{"compound": "Cu2O4Zn", "space_group": "I4_1/a", "system": "+1.2% (001) biaxial strain", "method": "PBEsol", "calculated E_gap [eV]": 0.55}
{"compound": "HgLi2SSe3Si", "space_group": "Cm", "system": "Cm site ordering, fraction of unlike pairs = 50%", "method": "r2SCAN", "E − E(Cm order, 67% unlike pairs) [meV per atom]": 6.605}
{"compound": "CsAg3F6", "space_group": "Cmmm", "method": "PBEsol", "ΔEf [eV per atom]": -1.43}
{"compound": "TiMoNiCo5", "space_group": "Pmm2", "method": "PBEsol", "atomic volume [A^3/atom]": 11.2}
{"compound": "Hf4InGaC2", "space_group": "R-3m", "method": "vdW-DF", "calculated E_gap [eV]": 0.00}
{"compound": "CaMg2S3", "space_group": "C2/m", "method": "HSE12", "isotropic aggregate VS [km/s]": 4.243, "Debye temperature ΘD from the average sound velocity [K]": 521.6}
{"compound": "BO3Rh", "space_group": "R-3c", "method": "PET-OMat-S (machine-learned potential)", "C44 [GPa]": 114.9, "VRH Poisson's ratio": 0.272, "longitudinal sound velocity vl (polycrystalline) [km/s]": 7.736, "isotropic aggregate VS [km/s]": 4.332, "Debye temperature ΘD from the average sound velocity [K]": 684.7}
{"compound": "Cu2PtTi", "space_group": "P4/mmm", "method": "PET-OMat-S (machine-learned potential)", "ΔEf [eV per atom]": -0.29}
{"compound": "Ca2FeMoO6", "space_group": "P4/mmm", "system": "lattice parameters set to Sr2FeMoO6 values", "method": "r2SCAN", "remark": "doubtful", "average nearest-neighbor distance [Å]": 2.114, "average distance from the Ca site to its 12 nearest neighbors [Å]": 2.798}
{"compound": "α-PbO2-type magnesium dihydride", "system": "uniaxial strain ∥ [010]: -0.8%", "method": "PBEsol", "direction-averaged hole mass mh (harmonic mean) [mₑ]": 1.053, "strain energy per atom [meV per atom]": 0.171, "uniaxial stress σ (positive in tension) [GPa]": -0.573}
{"compound": "Na2CdSiSe3Te", "space_group": "Cm", "system": "at 0.5 GPa", "method": "PBEsol", "a [Å]": 8.074, "cell parameter along the b axis [Å]": 8.067, "cell parameter along the c axis [Å]": 6.949, "density [g/cc]": 4.295, "average nearest-neighbor distance [Å]": 2.504, "average distance from the Na site to its 4 nearest neighbors [Å]": 2.967}
{"compound": "CaCdO7V2", "space_group": "C2", "method": "HSE06+BSE", "lowest direct exciton binding energy [eV]": 1.505, "lowest dipole-allowed exciton energy [eV]": 3.547, "n(589 nm) with excitonic effects": 2.105}